DFT results

## BaHfAs2 [P63/mmc], neutral Ba vacancy, 32-atom cell, from the pure elements
r2SCAN+D3(BJ)+SOC results
remark: doubtful: it includes the strain energy of another functional's geometry
E_form: 4.02 eV